{"compound": "ordered Hf0.5Ti0.5O2", "space_group": "C2/m", "system": "(100) face, 10.1 Å film", "method": "DFT (PBEsol)", "mean distance to the nearest neighbour [Å]": 1.938, "distance between the film's outermost nuclei [Å]": 8.451, "shortest distance between two atoms [Å]": 1.877}
{"compound": "In3P2As", "space_group": "Imm2", "system": "(100) face, 8.4 Å film", "method": "DFT (r2SCAN)", "mean distance to the nearest neighbour [Å]": 2.547, "distance between the film's outermost nuclei [Å]": 7.005, "shortest distance between two atoms [Å]": 2.521}
{"compound": "InCu3O2", "space_group": "R-3m", "system": "(0001) face, 13.0 Å film", "method": "DFT (PBEsol)", "mean distance to the nearest neighbour [Å]": 1.930, "distance between the film's outermost nuclei [Å]": 10.64, "shortest distance between two atoms [Å]": 1.819}
{"compound": "BaAl2Te4", "space_group": "I422", "system": "(100) surface, 12.7 Å film", "method": "DFT (PBEsol)", "mean distance to the nearest neighbour [Å]": 2.758, "distance between the film's outermost nuclei [Å]": 11.43, "shortest distance between two atoms [Å]": 2.622}
{"compound": "Nb4C3", "space_group": "R-3m", "system": "(11-20) surface, 6.2 Å film", "method": "DFT (PBEsol)", "mean distance to the nearest neighbour [Å]": 2.084, "distance between the film's outermost nuclei [Å]": 4.679, "shortest distance between two atoms [Å]": 2.029}
{"compound": "HgSe", "system": "(110) film, about 9 Å thick, with S for the outermost Se", "method": "DFT (PBEsol)", "mean distance to the nearest neighbour [Å]": 2.522, "height between the outermost atoms [Å]": 6.554, "distance from a replaced site to the nearest atom of the rest of the film [Å]": 2.487}
{"compound": "CaAl2Si2-type BaCd2As2", "space_group": "P-3m1", "system": "(10-11) surface, 6.9 Å film", "method": "DFT (r2SCAN)", "mean distance to the nearest neighbour [Å]": 2.744, "distance between the film's outermost nuclei [Å]": 6.466, "shortest distance between two atoms [Å]": 2.588}
{"compound": "rhombohedral BiI3", "system": "2D sheet, 2 layers", "method": "PBE+D3(BJ)", "mean distance to the nearest neighbour [Å]": 3.093, "height between the outermost atoms [Å]": 10.55, "mean spacing of the layers [Å]": 6.916}
{"compound": "CaHfSi2", "space_group": "Amm2", "system": "(010) face, 4.0 Å film", "method": "DFT (LDA)", "mean distance to the nearest neighbour [Å]": 2.582, "distance between the film's outermost nuclei [Å]": 2.845, "shortest distance between two atoms [Å]": 2.388}
{"compound": "ordered Na0.75Li0.25S", "space_group": "P-6m2", "system": "(11-20) face, 10.8 Å film", "method": "DFT (PBEsol)", "mean distance to the nearest neighbour [Å]": 2.421, "distance between the film's outermost nuclei [Å]": 9.017, "shortest distance between two atoms [Å]": 2.145}
{"compound": "MgO", "space_group": "P42/mnm", "system": "(100) surface, 8.3 Å film", "method": "DFT (PBE)", "mean distance to the nearest neighbour [Å]": 1.906, "distance between the film's outermost nuclei [Å]": 5.776, "shortest distance between two atoms [Å]": 1.869}
{"compound": "YSc", "space_group": "P-6m2", "system": "(11-20) surface, 13.8 Å film", "method": "DFT (PBEsol)", "mean distance to the nearest neighbour [Å]": 3.253, "distance between the film's outermost nuclei [Å]": 12.20, "shortest distance between two atoms [Å]": 3.177}
{"compound": "MgSiO3", "space_group": "C2/m", "system": "(100) face, 18.9 Å film", "method": "DFT (PBE)", "mean distance to the nearest neighbour [Å]": 1.717, "distance between the film's outermost nuclei [Å]": 18.40, "shortest distance between two atoms [Å]": 1.605}
{"compound": "FeCo4", "space_group": "C2/m", "system": "(100) face, 7.1 Å film", "method": "DFT (PBEsol)", "mean distance to the nearest neighbour [Å]": 2.383, "distance between the film's outermost nuclei [Å]": 6.147, "shortest distance between two atoms [Å]": 2.371}
{"compound": "Bi3Sb3Se3TeS5", "system": "2D sheet", "method": "DFT (PBEsol)", "mean distance to the nearest neighbour [Å]": 2.763, "height between the outermost atoms [Å]": 7.075, "lattice constant a [Å]": 6.939, "mean distance from Te to its 3 nearest neighbours [Å]": 2.974, "mean distance from S to its 3 nearest neighbours [Å]": 2.697}
{"compound": "L21 Co2CrSi", "system": "(110) face, 4.0 Å film", "method": "DFT (PBE)", "mean distance to the nearest neighbour [Å]": 2.368, "distance between the film's outermost nuclei [Å]": 2.197, "shortest distance between two atoms [Å]": 2.363}
{"compound": "In2AlAsSb2", "space_group": "P3m1", "system": "(11-20) face, 4.5 Å film", "method": "DFT (PBE)", "mean distance to the nearest neighbour [Å]": 2.637, "distance between the film's outermost nuclei [Å]": 3.165, "shortest distance between two atoms [Å]": 2.451}
{"compound": "Al2PCl", "space_group": "Pmn2_1", "system": "2D sheet, 1 layer", "method": "PBE+D3(BJ)", "mean distance to the nearest neighbour [Å]": 2.252, "height between the outermost atoms [Å]": 8.865, "lattice constant a [Å]": 3.627, "lattice constant b [Å]": 4.889}
{"compound": "CoNiSi2", "space_group": "P2_1", "system": "(001) face, 8.9 Å film", "method": "DFT (PBE)", "mean distance to the nearest neighbour [Å]": 2.313, "distance between the film's outermost nuclei [Å]": 7.438, "shortest distance between two atoms [Å]": 2.289}
{"compound": "α-ZnP2", "system": "(001) face, 9.2 Å film", "method": "DFT (PBEsol)", "mean distance to the nearest neighbour [Å]": 2.220, "distance between the film's outermost nuclei [Å]": 7.387, "shortest distance between two atoms [Å]": 2.171}
{"compound": "orthorhombic CsPbBr3", "system": "(010) face, 4.5 Å film", "method": "DFT (PBEsol)", "mean distance to the nearest neighbour [Å]": 2.919, "distance between the film's outermost nuclei [Å]": 5.122, "shortest distance between two atoms [Å]": 2.734}
{"compound": "MnFe2Ni3", "space_group": "P2/m", "system": "(001) face, 18.2 Å film", "method": "DFT (PBEsol)", "mean distance to the nearest neighbour [Å]": 2.437, "distance between the film's outermost nuclei [Å]": 16.32, "shortest distance between two atoms [Å]": 2.420}
{"compound": "zincblende InBi", "system": "(110) face, 14.5 Å film", "method": "DFT (PBE)", "mean distance to the nearest neighbour [Å]": 2.954, "distance between the film's outermost nuclei [Å]": 12.75, "shortest distance between two atoms [Å]": 2.942}
{"compound": "InAl2As3", "space_group": "Imm2", "system": "(010) face, 6.2 Å film", "method": "DFT (PBE)", "mean distance to the nearest neighbour [Å]": 2.503, "distance between the film's outermost nuclei [Å]": 4.815, "shortest distance between two atoms [Å]": 2.466}
{"compound": "FeB-type HfSi", "space_group": "Pnma", "system": "(001) face, 15.6 Å film", "method": "DFT (PBEsol)", "mean distance to the nearest neighbour [Å]": 2.555, "distance between the film's outermost nuclei [Å]": 14.66, "shortest distance between two atoms [Å]": 2.413}
{"compound": "ordered Sc0.5Al0.5N", "space_group": "Cm", "system": "(010) face, 5.1 Å film", "method": "DFT (PBEsol)", "mean distance to the nearest neighbour [Å]": 1.896, "distance between the film's outermost nuclei [Å]": 3.594, "shortest distance between two atoms [Å]": 1.823}
{"compound": "Li3Al2", "space_group": "R-3m", "system": "(10-11) face, 11.1 Å film", "method": "DFT (PBEsol)", "mean distance to the nearest neighbour [Å]": 2.726, "distance between the film's outermost nuclei [Å]": 11.23, "shortest distance between two atoms [Å]": 2.692}
{"compound": "AgBP2S6", "space_group": "C2", "system": "sheet, 2 layers", "method": "rVV10", "mean distance to the nearest neighbour [Å]": 2.058, "height between the outermost atoms [Å]": 10.04, "mean spacing of the layers [Å]": 6.395}
{"compound": "Mg5In", "space_group": "P-62m", "system": "(10-10) face, 19.2 Å film", "method": "DFT (PBE)", "mean distance to the nearest neighbour [Å]": 3.145, "distance between the film's outermost nuclei [Å]": 17.58, "shortest distance between two atoms [Å]": 3.106}
{"compound": "RuO2", "space_group": "P42/mnm", "system": "(001) surface, 4.6 Å film", "method": "DFT (PBEsol)", "mean distance to the nearest neighbour [Å]": 1.863, "distance between the film's outermost nuclei [Å]": 2.947, "shortest distance between two atoms [Å]": 1.841}
{"compound": "InGaNAs", "space_group": "P3m1", "system": "(11-20) face, 5.6 Å film", "method": "DFT (PBEsol)", "mean distance to the nearest neighbour [Å]": 2.073, "distance between the film's outermost nuclei [Å]": 4.568, "shortest distance between two atoms [Å]": 1.842}
{"compound": "ordered In0.5Ga0.5P", "space_group": "Pmn2_1", "system": "(100) face, 4.0 Å film", "method": "DFT (PBEsol)", "mean distance to the nearest neighbour [Å]": 2.338, "distance between the film's outermost nuclei [Å]": 2.585, "shortest distance between two atoms [Å]": 2.286}